When Ag_3 cluster on hydroxylated α-Al₂O₃(0001) with 15.3 bridging OH groups per nm² (most favorable adsorption geometry found, cluster unreacted with the surface) is calculated with rev-vdW-DF2 (remark: the same calculation in r2SCAN+rVV10 missed its lab check), the per-atom dissociation energy of the supported cluster into isolated adatoms is 0.81 eV, the energy cost of splitting off one atom as an isolated adatom is 0.73 eV, the ΔE per atom relative to bulk metal is 1.48 eV and the binding energy per atom relative to free atoms (positive = bound) is 1.29 eV.

When Pt_6/θ-TaN(0001)-Ta (clean surface, Ta-terminated) (most favorable adsorption geometry found, cluster unreacted with the surface) is calculated with r2SCAN+rVV10 (remark: this method missed its lab check; a larger cell may hold a lower, longer shape; the program warned about an electronic state; the slab's magnetism may be an artefact), the per-atom dissociation energy of the supported cluster into isolated adatoms is -0.09 eV, the energy cost of splitting off one atom as an isolated adatom is -0.55 eV, the ΔE per atom relative to bulk metal is -1.31 eV, the binding energy per atom relative to free atoms (positive = bound) is 7.42 eV, the dissociation energy into adsorbed 4-atom and 2-atom clusters is -0.40 eV and the dissociation energy into adsorbed 3-atom and 3-atom clusters is -0.43 eV.

We ran r2SCAN+rVV10 on a 4-atom Mo cluster on β-Si3N4(10-10) with 4.5 NH2 and 4.5 NH per nm² (lowest form found, unreacted with the surface) (remark: this method missed its lab check; may include a change of the surface itself; rests on an intact structure that is metastable against reacting with the surface) and found that its per-atom dissociation energy of the supported cluster into isolated adatoms is 2.10 eV, its energy cost of splitting off one atom as an isolated adatom is 3.39 eV, its ΔE per atom relative to bulk metal is 3.15 eV, its binding energy per atom relative to free atoms (positive = bound) is 2.84 eV and its dissociation energy into adsorbed 2-atom and 2-atom clusters is 2.71 eV.

We ran r2SCAN+rVV10 on a 2-atom Ta cluster on a free monolayer of MoS2, with one top S in 16 missing (lowest form found, unreacted with the surface) (remark: this method missed its lab check; each separated part has a vacancy of its own; rests on an intact structure that is metastable against reacting with the surface; the flat form isn't level) and found that its per-atom dissociation energy of the supported cluster into isolated adatoms is -0.51 eV and its energy cost of splitting off one atom as an isolated adatom is -1.02 eV.

We ran rev-vdW-DF2 on a 5-atom Ag cluster on Si(111), with one H on each top Si atom (lowest form found, unreacted with the surface) (remark: the same calculation in r2SCAN+rVV10 missed its lab check; a cluster changed between flat and heaped in this method; the flat form isn't level) and found that its per-atom dissociation energy of the supported cluster into isolated adatoms is 1.02 eV, its ΔE per atom relative to bulk metal is 1.28 eV, its binding energy per atom relative to free atoms (positive = bound) is 1.49 eV and its dissociation energy into adsorbed 3-atom and 2-atom clusters is 1.31 eV.

When Rh2 cluster adsorbed on clean GaN(10-10) (most favorable adsorption geometry found, cluster unreacted with the surface) is calculated with HSE06+D3(BJ)//r2SCAN+rVV10 (remark: the same calculation in r2SCAN+rVV10 missed its lab check), the per-atom dissociation energy of the supported cluster into isolated adatoms is 0.57 eV, the energy cost of splitting off one atom as an isolated adatom is 1.15 eV and the binding energy per atom relative to free atoms (positive = bound) is 3.41 eV.

When Au_4 adsorbed on the (2×2) O(hcp)/Ru(0001) surface at 0.25 ML O coverage (most favorable adsorption geometry found, cluster unreacted with the surface) is calculated with GGA-PBEsol (remark: the same calculation in r2SCAN+rVV10 missed its lab check; a larger cell may hold a lower, longer shape), the per-atom dissociation energy of the supported cluster into isolated adatoms is 0.18 eV, the energy cost of splitting off one atom as an isolated adatom is 0.29 eV, the ΔE per atom relative to bulk metal is 0.41 eV, the binding energy per atom relative to free atoms (positive = bound) is 3.32 eV and the dissociation energy into adsorbed 2-atom and 2-atom clusters is 0.39 eV.

We ran r2SCAN+rVV10 on Pd6 cluster on Cu(111) (most favorable adsorption geometry found, cluster unreacted with the surface) (remark: this method missed its lab check; a larger cell may hold a lower, longer shape) and found that its per-atom dissociation energy of the supported cluster into isolated adatoms is 0.50 eV, its energy cost of splitting off one atom as an isolated adatom is 0.77 eV, its binding energy per atom relative to free atoms (positive = bound) is 4.04 eV, its dissociation energy into adsorbed 4-atom and 2-atom clusters is 1.09 eV and its dissociation energy into adsorbed 3-atom and 3-atom clusters is 1.16 eV.

We ran GGA-PBEsol on Ta_2 on bare β-Mo₂N-type tetragonal W₂N(001) (most favorable adsorption geometry found, cluster unreacted with the surface) (remark: the same calculation in r2SCAN+rVV10 missed its lab check; rests on an intact structure that is metastable against reacting with the surface; the surface is metastable, as it has a lower form) and found that its per-atom dissociation energy of the supported cluster into isolated adatoms is 0.25 eV, its energy cost of splitting off one atom as an isolated adatom is 0.50 eV, its ΔE per atom relative to bulk metal is 1.35 eV and its binding energy per atom relative to free atoms (positive = bound) is 7.58 eV.

When a supported Rh_4 cluster on a single layer of MoTe₂ (most favorable adsorption geometry found, cluster unreacted with the surface) is calculated with HSE06+D3(BJ)//r2SCAN+rVV10 (remark: the same calculation in r2SCAN+rVV10 missed its lab check; the program warned about an electronic state), the per-atom dissociation energy of the supported cluster into isolated adatoms is 0.51 eV, the binding energy per atom relative to free atoms (positive = bound) is 3.39 eV and the dissociation energy into adsorbed 2-atom and 2-atom clusters is -0.77 eV.

When the clean m-HfO₂(-111) surface with an adsorbed Ta_6 cluster (most favorable adsorption geometry found, cluster unreacted with the surface) is calculated with r2SCAN+rVV10 (remark: this method missed its lab check; rests on an intact structure that is metastable against reacting with the surface), the per-atom dissociation energy of the supported cluster into isolated adatoms is 2.49 eV, the energy cost of splitting off one atom as an isolated adatom is 2.82 eV and the dissociation energy into adsorbed 4-atom and 2-atom clusters is 3.65 eV.

When a 4-atom Cu cluster on TiN(111), with a full layer of F in the places of the next N (lowest form found, unreacted with the surface) is calculated with r2SCAN+rVV10 (remark: this method missed its lab check; an idealized termination), the per-atom dissociation energy of the supported cluster into isolated adatoms is 1.67 eV, the energy cost of splitting off one atom as an isolated adatom is 2.29 eV, the ΔE per atom relative to bulk metal is 2.25 eV, the binding energy per atom relative to free atoms (positive = bound) is 1.88 eV and the dissociation energy into adsorbed 2-atom and 2-atom clusters is 1.95 eV.

We ran GGA-PBEsol on Rh4 cluster adsorbed on clean TaC(100) (most favorable adsorption geometry found, cluster unreacted with the surface) (remark: the same calculation in r2SCAN+rVV10 missed its lab check) and found that its per-atom dissociation energy of the supported cluster into isolated adatoms is 0.46 eV, its energy cost of splitting off one atom as an isolated adatom is 0.51 eV, its ΔE per atom relative to bulk metal is 0.62 eV, its binding energy per atom relative to free atoms (positive = bound) is 6.06 eV and its dissociation energy into adsorbed 2-atom and 2-atom clusters is 0.54 eV.

When Ru2 cluster on W(110) (most favorable adsorption geometry found, cluster unreacted with the surface) is calculated with r2SCAN+rVV10 (remark: this method missed its lab check), the per-atom dissociation energy of the supported cluster into isolated adatoms is -0.06 eV, the energy cost of splitting off one atom as an isolated adatom is -0.13 eV, the ΔE per atom relative to bulk metal is 0.13 eV and the binding energy per atom relative to free atoms (positive = bound) is 6.54 eV.

We ran GGA-PBEsol on a 2-atom Cu cluster on monolayer MoSe2 (lowest form found, unreacted with the surface) (remark: the same calculation in r2SCAN+rVV10 missed its lab check) and found that its per-atom dissociation energy of the supported cluster into isolated adatoms is 0.37 eV, its energy cost of splitting off one atom as an isolated adatom is 0.73 eV, its ΔE per atom relative to bulk metal is 2.08 eV and its binding energy per atom relative to free atoms (positive = bound) is 1.99 eV.

We ran rev-vdW-DF2 on a 2-atom Ir cluster on graphene (lowest form found, unreacted with the surface) (remark: the same calculation in r2SCAN+rVV10 missed its lab check) and found that its per-atom dissociation energy of the supported cluster into isolated adatoms is 1.65 eV, its energy cost of splitting off one atom as an isolated adatom is 3.30 eV, its ΔE per atom relative to bulk metal is 4.54 eV and its binding energy per atom relative to free atoms (positive = bound) is 3.17 eV.

When Pt_5/h-BN monolayer (most favorable adsorption geometry found, cluster unreacted with the surface) is calculated with rev-vdW-DF2 (remark: the same calculation in r2SCAN+rVV10 missed its lab check), the per-atom dissociation energy of the supported cluster into isolated adatoms is 1.75 eV, the energy cost of splitting off one atom as an isolated adatom is 2.30 eV, the ΔE per atom relative to bulk metal is 2.35 eV and the dissociation energy into adsorbed 3-atom and 2-atom clusters is 3.30 eV.

When Ta3 cluster on Mo(110) (most favorable adsorption geometry found, cluster unreacted with the surface) is calculated with r2SCAN+rVV10 (remark: this method missed its lab check), the per-atom dissociation energy of the supported cluster into isolated adatoms is 0.50 eV, the energy cost of splitting off one atom as an isolated adatom is 0.93 eV, the ΔE per atom relative to bulk metal is 0.73 eV and the binding energy per atom relative to free atoms (positive = bound) is 7.58 eV.

When a 6-atom Ir cluster on monolayer WS2 (lowest form found, unreacted with the surface) is calculated with r2SCAN+rVV10 (remark: this method missed its lab check), the per-atom dissociation energy of the supported cluster into isolated adatoms is 1.94 eV, the energy cost of splitting off one atom as an isolated adatom is 2.69 eV, the ΔE per atom relative to bulk metal is 2.84 eV, the binding energy per atom relative to free atoms (positive = bound) is 4.74 eV and the dissociation energy into adsorbed 3-atom and 3-atom clusters is 4.62 eV.

We ran GGA-PBEsol on a supported Ru cluster of 5 atoms on α-SiO₂(101) (cristobalite) with 4.9 single SiOH/nm² (most favorable adsorption geometry found, cluster unreacted with the surface) (remark: the same calculation in r2SCAN+rVV10 missed its lab check; may include a change of the surface itself; rests on an intact structure that is metastable against reacting with the surface) and found that its per-atom dissociation energy of the supported cluster into isolated adatoms is 3.11 eV, its energy cost of splitting off one atom as an isolated adatom is 4.40 eV, its ΔE per atom relative to bulk metal is 3.41 eV, its binding energy per atom relative to free atoms (positive = bound) is 4.35 eV and its dissociation energy into adsorbed 3-atom and 2-atom clusters is 5.89 eV.

When the Co_3 cluster on a 1T-HfS₂ monolayer (most favorable adsorption geometry found, cluster unreacted with the surface) is calculated with rev-vdW-DF2 (remark: the same calculation in r2SCAN+rVV10 missed its lab check; rests on an intact structure that is metastable against reacting with the surface), the per-atom dissociation energy of the supported cluster into isolated adatoms is 0.01 eV, the energy cost of splitting off one atom as an isolated adatom is 0.34 eV, the ΔE per atom relative to bulk metal is 1.17 eV and the binding energy per atom relative to free atoms (positive = bound) is 4.00 eV.

We ran HSE06+D3(BJ)//r2SCAN+rVV10 on the Co_2 cluster on a 1T-SnS₂ monolayer (lowest-energy motif found, surface reactions not excluded) (remark: the same calculation in r2SCAN+rVV10 missed its lab check; it reacts with the surface, and a lower structure may well be missing) and found that its per-atom dissociation energy of the supported cluster into isolated adatoms is 0.10 eV and its binding energy per atom relative to free atoms (positive = bound) is 3.09 eV.